crystal & system & theory & remark & ΔETS relative to the clean surface (gas-phase reference for both) [eV] \\
\hline
MoCl5(a) → MoCl4(a) + Cl(a) on the Mo(110) surface with a preadsorbed zinc density of 14.3 atoms/nm² & 1.12 nm² cell & r2SCAN+rVV10//rev-vdW-DF2 & the same calculation in rev-vdW-DF2 missed its lab check on clean surfaces' barriers; the clean surface's value is doubtful & 3.25 \\
formation of CH3O* and H* from CH3OH* on the Ru(0001) slab with EtCp preadsorbed at a surface density of 1.3 nm⁻² & 1.59 nm² cell & r2SCAN+rVV10//rev-vdW-DF2 & the same calculation in rev-vdW-DF2 missed its lab check on clean surfaces' barriers; the clean surface's cell may differ in width & -0.12 \\
reaction Cu(dmap)2* → Cu(CH3N(CH3)CH2CH(CH2)O)(dmap)* + H* on Al-terminated θ-CuAl2(001) precovered with 1.6 dmap per nm² & 1.83 nm² cell, dmap: 1-dimethylamino-2-propoxide & r2SCAN+rVV10//rev-vdW-DF2 & the same calculation in rev-vdW-DF2 missed its lab check on clean surfaces' barriers; the surface itself rearranges; the layer rearranges into a higher form than its reference, and a lower one may exist; a lower path, on which other bonds change too, may exist; it binds differently on the clean surface & 2.08 \\
N2H4* → 2 NH2* step on Rh(111) bearing an adlayer of 7.9 NH/nm² & 1.01 nm² cell & RPBE//rev-vdW-DF2 & the barrier may be too high, as the path starts above the reactants' lowest state; the layer rearranges into a higher form than its reference, and a lower one may exist & 1.84 \\
decomposition of adsorbed (CH3)3CN to adsorbed CH3C(CH2)(CH3)N and adsorbed H on silicon-terminated tetragonal MoSi2(112) with 16.9 extra silicon atoms preadsorbed per square nanometer & 1.24 nm² cell & RPBE//rev-vdW-DF2 & the layer has a lower arrangement that the search missed; the surface itself rearranges; counts from the reactant's rearranged layer & 0.08 \\
the reaction C2H5* → C2H4* + H* on Co/Si-terminated CoSi(100) precovered with 15.4 Si per nm² & 1.17 nm² cell & r2SCAN+rVV10//rev-vdW-DF2 & the same calculation in rev-vdW-DF2 missed its lab check on clean surfaces' barriers; the surface itself rearranges; the energy of spin polarization is rev-vdW-DF2's; the layer rearranges into a higher form than its reference, and a lower one may exist; the slab's lower magnetic state isn't used & 0.76 \\
the reaction SiH4* → SiH3* + H* on Si-terminated C54-TiSi2(111) precovered with 8.8 Br per nm² & 1.36 nm² cell & rev-vdW-DF2 & this method missed its lab check on clean surfaces' barriers; the layer has a lower arrangement that the search missed; the barrier may be too high, as the path starts above the reactants' lowest state; the surface itself rearranges; counts from the reactant's rearranged layer; the top may be too high, as its layer is in a higher form than the reactant's; the search may have missed a lower arrangement of the layer; may include a further rebuilding of the surface; the layer is metastable; the clean surface's value is doubtful & 1.34 \\
reaction O2* → 2 O* on Ir(111) precovered with 1.2 (MeCp) per nm² & 1.61 nm² cell & optB88-vdW//rev-vdW-DF2 & the same calculation in rev-vdW-DF2 missed its lab check on clean surfaces' barriers; the clean surface's cell may differ in width & -0.20 \\